Computed values

| formula | system | functional | remark | shift of the onset of the O K-edge absorption (relative to the same atom without the defect) [eV] | shift of the centroid of the O K-edge absorption (relative to the same atom without the defect) [eV] |
|---|---|---|---|---|---|
| a-InGaZnO4 at a low density of 5.53 g/cm³ | O atom (neighbours Ga at 1.88 Å (which has 4 O), In at 2.12 Å (5 O), In at 2.18 Å (5 O); 2.89 Å from the defect) at an O vacancy (charge +2; the missing O was bonded to 3 In; nearest metals In at 2.3 Å, In at 2.4 Å, In at 3.0 Å, Ga at 3.5 Å and In at 3.6 Å) | r²SCAN with half a core hole | such values missed their lab check; a learned potential made the glass; includes a lasting rearrangement of the glass | -0.68 | -0.09 |
| amorphous In-Ga-Zn oxide (In:Ga:Zn = 10:1:1) | O atom (neighbours In at 2.11 Å (which has 5 O), In at 2.23 Å (6 O), In at 2.25 Å (5 O), In at 2.42 Å (5 O); 2.62 Å from the defect) at an O vacancy (charge 0; the missing O was bonded to 3 In; nearest metals In at 1.8 Å, In at 1.8 Å, In at 3.0 Å, In at 3.2 Å and In at 3.5 Å) | LAK with a full core hole on r²SCAN geometries | such values missed their lab check; a learned potential made the glass | -0.48 | -0.38 |
| a-InGaZnO (In:Ga:Zn = 2:1:1) | O atom (neighbours Zn at 1.93 Å (which has 4 O), In at 2.09 Å (4 O), In at 2.29 Å (5 O), Zn at 2.42 Å (5 O); 2.71 Å from the defect) at an O vacancy (charge +2; the missing O was bonded to 2 In and 1 Ga; nearest metals In at 2.2 Å, Ga at 2.7 Å, Zn at 2.7 Å, In at 2.7 Å and Zn at 3.0 Å) | r²SCAN with a full core hole | such values missed their lab check; a learned potential made the glass | -1.05 | 0.03 |
| a-InGaZnO (In:Ga:Zn = 3:1:2) | O atom (neighbours Ga at 1.90 Å (which has 4 O), Zn at 1.96 Å (3 O), Zn at 2.08 Å (4 O), In at 2.26 Å (5 O); 2.98 Å from the defect) at an O vacancy (charge +2; the missing O was bonded to 1 In and 2 Zn; nearest metals Zn at 2.2 Å, In at 2.6 Å, Zn at 2.9 Å, Zn at 3.2 Å and In at 3.2 Å) | LAK with a full core hole on r²SCAN geometries | such values missed their lab check; a learned potential made the glass | 0.28 | 0.01 |
| a-InGaZnO (In:Ga:Zn = 1:1:2) | O atom (neighbours Zn at 1.97 Å (which has 4 O), Zn at 2.01 Å (3 O), Zn at 2.03 Å (4 O), In at 2.17 Å (6 O); 3.1 Å from the defect) at an O vacancy (charge 0; the missing O was bonded to 1 Ga and 2 Zn; nearest metals Ga at 1.5 Å, Zn at 1.6 Å, Zn at 2.0 Å, Zn at 3.5 Å and Zn at 3.6 Å) | r²SCAN with half a core hole | such values missed their lab check; a learned potential made the glass | -0.48 | -0.03 |
| a-InGaZnO (In:Ga:Zn = 2:2:1) | O atom (of a hydroxyl; neighbours Zn at 1.99 Å (which has 4 O), In at 2.16 Å (6 O), In at 2.51 Å (6 O); H at 0.971 Å; 0.97 Å from the defect) at interstitial H (charge +1; as a hydroxyl; nearest metals Zn at 2.3 Å, In at 2.5 Å, Zn at 2.6 Å, In at 2.6 Å and In at 2.8 Å) | r²SCAN with a full core hole | such values missed their lab check; a learned potential made the glass | 2.05 | 0.96 |
| Ga2O3 (amorphous) | O atom (neighbours Ga at 1.85 Å (which has 4 O), Ga at 1.89 Å (4 O), Ga at 2.05 Å (5 O); 3.57 Å from the defect) at an O vacancy (charge 0; the missing O was bonded to 2 Ga; nearest metals Ga at 1.3 Å, Ga at 1.6 Å, Ga at 3.0 Å, Ga at 3.5 Å and Ga at 3.7 Å) | r²SCAN with a full core hole | such values missed their lab check; a learned potential made the glass; includes a lasting rearrangement of the glass | -0.42 | 0.31 |
| amorphous In-Ga-Zn oxide (In:Ga:Zn = 4:1:1) | O atom (neighbours Ga at 1.90 Å (which has 5 O), In at 2.12 Å (5 O), In at 2.17 Å (5 O), In at 2.35 Å (5 O); 3.16 Å from the defect) at an O vacancy (charge +2; the missing O was bonded to 2 In and 2 Zn; nearest metals In at 2.0 Å, Zn at 2.4 Å, In at 2.7 Å, Zn at 2.8 Å and In at 3.4 Å) | LAK with a full core hole on r²SCAN geometries | such values missed their lab check; a learned potential made the glass; includes a lasting rearrangement of the glass | -0.08 | 0.07 |
| a-InGaZnO (In:Ga:Zn = 5:1:3) | O atom (neighbours Ga at 1.84 Å (which has 4 O), Zn at 1.94 Å (4 O), In at 2.08 Å (5 O); 3.46 Å from the defect) at an O vacancy (charge +2; the missing O was bonded to 3 In and 1 Zn; nearest metals Zn at 2.1 Å, In at 2.5 Å, In at 2.8 Å, In at 2.9 Å and Zn at 3.2 Å) | r²SCAN with half a core hole | such values missed their lab check; a learned potential made the glass; includes a lasting rearrangement of the glass | -0.33 | 0.19 |
| amorphous In-Ga-Zn oxide (In:Ga:Zn = 2:1:2) | O atom (neighbours Ga at 1.85 Å (which has 4 O), Ga at 1.93 Å (5 O), In at 2.23 Å (5 O); 2.57 Å from the defect) at an O vacancy (charge 0; the missing O was bonded to 1 In, 1 Ga and 1 Zn; nearest metals Zn at 1.7 Å, In at 1.8 Å, Ga at 2.4 Å, Zn at 2.9 Å and In at 3.2 Å) | r²SCAN with half a core hole | such values missed their lab check; a learned potential made the glass | -0.19 | -0.24 |
| a-InGaZnO (In:Ga:Zn = 4:2:3) | O atom (of a hydroxyl; neighbours Zn at 2.03 Å (which has 4 O), Zn at 2.05 Å (5 O), In at 2.26 Å (5 O); H at 0.979 Å; 0.98 Å from the defect) at interstitial H (charge +1; as a hydroxyl; nearest metals Zn at 2.3 Å, Zn at 2.4 Å, Zn at 2.4 Å, In at 2.5 Å and Ga at 3.0 Å) | r²SCAN with a full core hole | such values missed their lab check; a learned potential made the glass | 2.18 | 0.76 |
| amorphous In-Ga-Zn oxide (In:Ga:Zn = 1:2:1) | O atom (neighbours Ga at 1.83 Å (which has 4 O), Ga at 1.90 Å (4 O), Zn at 2.08 Å (4 O); 2.48 Å from the defect) at an O vacancy (charge +2; the missing O was bonded to 1 In, 2 Ga and 1 Zn; nearest metals Ga at 2.4 Å, Zn at 2.5 Å, In at 2.5 Å, Ga at 2.8 Å and Ga at 3.6 Å) | r²SCAN with a full core hole | such values missed their lab check; a learned potential made the glass | -0.19 | -0.19 |
| amorphous In-Ga-Zn oxide (In:Ga:Zn = 1:1:4) | O atom (of a hydroxyl; neighbours Ga at 1.90 Å (which has 4 O), Zn at 2.04 Å (4 O); H at 0.981 Å; 0.98 Å from the defect) at interstitial H (charge +1; as a hydroxyl; nearest metals Ga at 2.4 Å, Zn at 2.6 Å, In at 2.6 Å, Ga at 3.1 Å and Ga at 3.5 Å) | LAK with a full core hole on r²SCAN geometries | such values missed their lab check; a learned potential made the glass | 2.13 | 0.90 |
| amorphous In-Ga oxide (In:Ga = 1:1) | O atom (neighbours Ga at 1.87 Å (which has 4 O), Ga at 1.88 Å (4 O), Ga at 1.91 Å (3 O); 3.16 Å from the defect) at an O vacancy (charge 0; the missing O was bonded to 2 In and 1 Ga; nearest metals Ga at 1.5 Å, In at 1.7 Å, In at 2.7 Å, Ga at 3.1 Å and Ga at 3.2 Å) | r²SCAN with half a core hole | such values missed their lab check; a learned potential made the glass | -0.36 | 0.16 |
| amorphous In-Ga-Zn oxide (In:Ga:Zn = 1:3:6) | O atom (of a hydroxyl; neighbours Zn at 1.97 Å (which has 4 O), In at 2.15 Å (5 O); H at 0.970 Å; 0.97 Å from the defect) at interstitial H (charge +1; as a hydroxyl; nearest metals Zn at 2.5 Å, In at 2.5 Å, Zn at 2.8 Å, In at 2.8 Å and Zn at 2.8 Å) | r²SCAN with a full core hole | such values missed their lab check; a learned potential made the glass | 1.76 | 0.61 |
| a-InGaZnO (In:Ga:Zn = 5:1:6) | O atom (neighbours Ga at 1.87 Å (which has 4 O), Zn at 2.01 Å (4 O), In at 2.09 Å (5 O); 2.37 Å from the defect) at an O vacancy (charge +2; the missing O was bonded to 2 In and 1 Zn; nearest metals Zn at 2.1 Å, In at 2.4 Å, In at 2.4 Å, Zn at 3.0 Å and In at 3.3 Å) | LAK with a full core hole on r²SCAN geometries | such values missed their lab check; a learned potential made the glass; includes a lasting rearrangement of the glass | -0.54 | -0.14 |
| a-In-Zn-O (cation ratio In:Zn = 1:1) | O atom (of a hydroxyl; neighbours Zn at 2.06 Å (which has 4 O), In at 2.28 Å (6 O), In at 2.29 Å (6 O); H at 0.972 Å; 0.97 Å from the defect) at interstitial H (charge +1; as a hydroxyl; nearest metals Zn at 2.5 Å, In at 2.6 Å, In at 2.6 Å, Zn at 2.6 Å and Zn at 2.9 Å) | LAK with a full core hole on r²SCAN geometries | such values missed their lab check; a learned potential made the glass; includes a lasting rearrangement of the glass | 1.96 | 0.74 |
| a-InGaZnO (In:Ga:Zn = 3:1:1) | O atom (neighbours Ga at 1.86 Å (which has 4 O), Ga at 2.06 Å (4 O), In at 2.18 Å (6 O), In at 2.33 Å (6 O); 2.35 Å from the defect) at an O vacancy (charge 0; the missing O was bonded to 1 In and 2 Ga; nearest metals Ga at 1.6 Å, In at 1.7 Å, Ga at 2.4 Å, Zn at 2.6 Å and In at 3.4 Å) | LAK with a full core hole on r²SCAN geometries | such values missed their lab check; a learned potential made the glass | -0.07 | -0.28 |